1. (-111) face of monoclinic-phase HfO2 hydroxylated to 2.3 terminal and 2.3 bridging OH nm⁻² with 2.3 coadsorbed H2O nm⁻², Zn atom (in C2H5Zn; bonded to C, and to 3 O of the surface) of the adsorbed product of the step O-H* + ZnEt2 → O-ZnEt* + C2H6, adsorbed at an areal density of 0.76/nm²: r2SCAN+rVV10 (remark: the product may have lower forms) bonded Zn–C distance 1.96 Å, minimum Zn–O bond distance to the substrate 1.96 Å, longest Zn–O bond length to the surface 2.27 Å, perpendicular height above the outermost heavy atom of the adsorbate-free substrate 0.4 Å
2. SiO2(101) (α-cristobalite, single SiOH: 4.9 nm⁻²), surface O atom (bonded to Si, and to Cu of the adsorbate; 0.2 Å below the adsorbate-free surface's top heavy atom) beside the adsorbed product of the step O-H* + Cu(acac)2 → O-Cu(acac)* + Hacac, adsorbed at an areal density of 0.61/nm²: HSE06 ΔSCF on r2SCAN+rVV10 geometries (remark: its lab check passed, but had no case like this; the product may have lower forms) E_B(O 1s) (adsorbate-free surface E_vac = 0, calibrated to one experimental line) 536.13 eV, O 1s relative binding energy (substrate line set to zero) -1.82 eV